Simulation summary

[TM] Cd2RbCsP2 [P-3m1, No. 164]: E_f = -0.29 eV per atom
[r2SCAN+SOC] Mg2CuSn [P4/mmm]: E_f = -0.05 eV per atom